DFT results

Calculations on a Cl_i center in hexagonal hafnium zirconium nitride Hf3ZrN4 (space group P63/mmc, hexagonal) with r2SCAN yield a change in total magnetization of the cell upon insertion of one Cl atom of 0.00 μB.
With r2SCAN+rVV10, we obtain for interstitial Cl in In2AsP (space group P-4m2) a change in total magnetization of the cell upon insertion of one Cl atom of 0.00 μB.